DFT results

compound, space group, method, atomic volume [Å³/atom]
Ti3C, "Immm, orthorhombic", r²SCAN, 14.6
Ga3AlPBi3, "Pmm2, orthorhombic", r²SCAN, 28.7